Calculated properties

the reaction SiIOC(CH3)(CHC(CH3)(O))* → SiOC(CH3)(CHC(CH3)(O))* + I* on Ru/Si-terminated CsCl-type RuSi(110) / harmonic transition-state theory on r2SCAN+rVV10//rev-vdW-DF2 (remark: the same calculation in rev-vdW-DF2 missed its lab check on barriers) / log10 of the rate constant of the forward reaction in s⁻¹ at 200 °C 5.8 / log10 of the rate constant of the forward reaction in s⁻¹ at 300 °C 6.8 / log10 of the rate constant of the forward reaction in s⁻¹ at 400 °C 7.5 / log10 of the reverse rate constant in s⁻¹ at 300 °C, per site at unit coverages 6.0
Ru(acac)3* decomposition to Ru(CH$_{3}$C(O)CHC(CH$_{2}$)O)(acac)2* and H* over Ru(10$\bar{1}$1), acac: acetylacetonate / harmonic transition-state theory on RPBE//rev-vdW-DF2 (remark: close to its periodic image, so may depend on the cell's size; the barrier may be far too high, as the path may not begin at the reactant's lowest pose) / log10 of the rate constant of the forward reaction in s⁻¹ at 200 °C 10.2 / log10 of the rate constant of the forward reaction in s⁻¹ at 300 °C 10.7 / log10 of the rate constant of the forward reaction in s⁻¹ at 400 °C 11.1 / log10 of the reverse rate constant in s⁻¹ at 300 °C, per site at unit coverages 4.8
reaction SiBr* → Br* + Si* on Si-terminated hexagonal MoSi2(10-11) / harmonic transition-state theory on optB88-vdW//rev-vdW-DF2 (remark: the same calculation in rev-vdW-DF2 missed its lab check on barriers) / log10 of the rate constant of the forward reaction in s⁻¹ at 200 °C 6.6 / log10 of the rate constant of the forward reaction in s⁻¹ at 300 °C 7.6 / log10 of the rate constant of the forward reaction in s⁻¹ at 400 °C 8.3
elementary step MoNCl$_{3}$* + H* → MoNCl$_{2}$* + HCl* on β-Mo$_{2}$N(001) with mixed Mo/N termination / harmonic transition-state theory on RPBE//rev-vdW-DF2 (remark: the program warned about an electronic state; only an estimate, as no saddle converged) / log10 of the forward rate constant in s⁻¹ at 200 °C, per site at unit coverages -8.8 / log10 of the forward rate constant in s⁻¹ at 300 °C, per site at unit coverages -4.9 / log10 of the forward rate constant in s⁻¹ at 400 °C, per site at unit coverages -2.1 / log10 of the reverse rate constant in s⁻¹ at 300 °C, per site at unit coverages 10.5
cyclo[C(CH$_{2}$CH$_{3}$)CH$_{2}$CH$_{2}$CH$_{2}$CHCH]* + * → cyclo[C(CH$_{2}$CH$_{3}$)CH$_{2}$CH$_{2}$CHCHCH]* + H* over Mo(111) / harmonic transition-state theory on optB88-vdW//rev-vdW-DF2 (remark: the same calculation in rev-vdW-DF2 missed its lab check on barriers) / log10 of the rate constant of the forward reaction in s⁻¹ at 200 °C 11.1 / log10 of the rate constant of the forward reaction in s⁻¹ at 300 °C 11.4 / log10 of the rate constant of the forward reaction in s⁻¹ at 400 °C 11.7 / log10 of the reverse rate constant in s⁻¹ at 300 °C, per site at unit coverages 6.0
elementary step Ti(C$_{6}$H$_{6}$)$_{2}$* → Ti(C$_{6}$H$_{6}$)* + C$_{6}$H$_{6}$* on Al-terminated γ-phase TiAl(110) / harmonic transition-state theory on optB88-vdW//rev-vdW-DF2 (remark: the same calculation in rev-vdW-DF2 missed its lab check on barriers; the saddle is mainly another motion than the bond's breaking) / log10 of the rate constant of the forward reaction in s⁻¹ at 200 °C 1.3 / log10 of the rate constant of the forward reaction in s⁻¹ at 300 °C 3.3 / log10 of the rate constant of the forward reaction in s⁻¹ at 400 °C 4.7 / log10 of the reverse rate constant in s⁻¹ at 300 °C, per site at unit coverages -10.5 / log10 of the probability of reaction per surface impingement from the gas at 300 °C -6.6
reaction CH3CH2C* → CH3CHC* + H* on Si-terminated ZrSi2(021) (axes c < a < b) / harmonic transition-state theory on r2SCAN+rVV10//rev-vdW-DF2 (remark: the same calculation in rev-vdW-DF2 missed its lab check on barriers) / log10 of the rate constant of the forward reaction in s⁻¹ at 200 °C 4.2 / log10 of the rate constant of the forward reaction in s⁻¹ at 300 °C 5.6 / log10 of the rate constant of the forward reaction in s⁻¹ at 400 °C 6.7 / log10 of the reverse rate constant in s⁻¹ at 300 °C, per site at unit coverages 6.3
CCHCHC(C)O(ads) → CCHCHCO(ads) + C(ads) on Ir(211) / harmonic transition-state theory on r2SCAN+rVV10//rev-vdW-DF2 (remark: the same calculation in rev-vdW-DF2 missed its lab check on barriers; the barrier may be far too high, as the path may not begin at the reactant's lowest pose) / log10 of the rate constant of the forward reaction in s⁻¹ at 200 °C -4.6 / log10 of the rate constant of the forward reaction in s⁻¹ at 300 °C -1.3 / log10 of the rate constant of the forward reaction in s⁻¹ at 400 °C 1.0 / log10 of the reverse rate constant in s⁻¹ at 300 °C, per site at unit coverages -2.9
dissociation of adsorbed N$_{2}$H$_{4}$ into 2 adsorbed NH$_{2}$ on Rh(111) at an acac precoverage of 1.9 nm⁻², 1.57 nm² cell, acac: acetylacetonate / harmonic transition-state theory on RPBE//rev-vdW-DF2 / log10 of the rate constant of the forward reaction in s⁻¹ at 200 °C 7.2 / log10 of the rate constant of the forward reaction in s⁻¹ at 300 °C 8.4 / log10 of the rate constant of the forward reaction in s⁻¹ at 400 °C 9.2 / log10 of the reverse rate constant in s⁻¹ at 300 °C, per site at unit coverages -0.8
hydrogen transfer from adsorbed Ta(NH$_{2}$)Br$_{5}$ to the N-terminated ε-TaN(10$\bar{1}$1) surface to form adsorbed Ta(NH)Br$_{5}$ / harmonic transition-state theory on RPBE//rev-vdW-DF2 (remark: a lower path, on which other bonds change too, may exist; the barrier may be far too high, as the path may not begin at the reactant's lowest pose) / log10 of the rate constant of the forward reaction in s⁻¹ at 200 °C 2.9 / log10 of the rate constant of the forward reaction in s⁻¹ at 300 °C 4.4 / log10 of the rate constant of the forward reaction in s⁻¹ at 400 °C 5.4 / log10 of the reverse rate constant in s⁻¹ at 300 °C, per site at unit coverages -3.1
the reaction H2* → 2 H* on Co/Si-terminated CoSi2(110) / harmonic transition-state theory on rev-vdW-DF2 (remark: this method missed its lab check on barriers) / log10 of the rate constant of the forward reaction in s⁻¹ at 200 °C 12.0 / log10 of the rate constant of the forward reaction in s⁻¹ at 300 °C 12.3 / log10 of the rate constant of the forward reaction in s⁻¹ at 400 °C 12.5 / log10 of the reverse rate constant in s⁻¹ at 300 °C, per site at unit coverages 11.4 / log10 of the probability of reaction per surface impingement from the gas at 300 °C -0.1
SiH$_{2}$F$_{2}$* → SiH$_{2}$F* + F* on the Si-terminated C54-TiSi$_{2}$(111) surface / harmonic transition-state theory on rev-vdW-DF2 (remark: this method missed its lab check on barriers) / log10 of the rate constant of the forward reaction in s⁻¹ at 200 °C 3.7 / log10 of the rate constant of the forward reaction in s⁻¹ at 300 °C 5.2 / log10 of the rate constant of the forward reaction in s⁻¹ at 400 °C 6.2 / log10 of the reverse rate constant in s⁻¹ at 300 °C, per site at unit coverages 7.2 / log10 of the probability of reaction per surface impingement from the gas at 300 °C -7.4
CHCHCHCHCHCHCCH(a) → CHCHCHCHCCH(a) + C$_{2}$H$_{2}$(a), θ-CuAl$_{2}$(001), Al termination / harmonic transition-state theory on r2SCAN+rVV10//rev-vdW-DF2 (remark: the same calculation in rev-vdW-DF2 missed its lab check on barriers; the surface itself rearranges) / log10 of the rate constant of the forward reaction in s⁻¹ at 200 °C -3.0 / log10 of the rate constant of the forward reaction in s⁻¹ at 300 °C 0.0 / log10 of the rate constant of the forward reaction in s⁻¹ at 400 °C 2.1 / log10 of the reverse rate constant in s⁻¹ at 300 °C, per site at unit coverages -3.2
ligand-loss step Al(N(CH$_{3}$)$_{2}$)I_ads → AlI_ads + N(CH$_{3}$)$_{2}$_ads on the Al/Sc-terminated Al$_{3}$Sc(111) slab / harmonic transition-state theory on RPBE//rev-vdW-DF2 / log10 of the rate constant of the forward reaction in s⁻¹ at 200 °C 7.8 / log10 of the rate constant of the forward reaction in s⁻¹ at 300 °C 8.8 / log10 of the rate constant of the forward reaction in s⁻¹ at 400 °C 9.5 / log10 of the reverse rate constant in s⁻¹ at 300 °C, per site at unit coverages 10.8
reaction cyclo[CH2CH2CH2CHCHCH]* → chd* + H* on N/Ti-terminated TiN(100), chd: 1,3-cyclohexadiene / harmonic transition-state theory on optB88-vdW//rev-vdW-DF2 (remark: the same calculation in rev-vdW-DF2 missed its lab check on barriers) / log10 of the rate constant of the forward reaction in s⁻¹ at 200 °C 1.6 / log10 of the rate constant of the forward reaction in s⁻¹ at 300 °C 3.7 / log10 of the rate constant of the forward reaction in s⁻¹ at 400 °C 5.2 / log10 of the reverse rate constant in s⁻¹ at 300 °C, per site at unit coverages 10.8
Al(C$_{2}$H$_{5}$)$_{2}$Br(a) → Al(C$_{2}$H$_{5}$)$_{2}$(a) + Br(a) on the Al-terminated (110) face of Al$_{3}$Ta / harmonic transition-state theory on RPBE//rev-vdW-DF2 / log10 of the rate constant of the forward reaction in s⁻¹ at 200 °C 8.9 / log10 of the rate constant of the forward reaction in s⁻¹ at 300 °C 9.5 / log10 of the rate constant of the forward reaction in s⁻¹ at 400 °C 10.0 / log10 of the reverse rate constant in s⁻¹ at 300 °C, per site at unit coverages 9.8 / log10 of the probability of reaction per surface impingement from the gas at 300 °C -4.2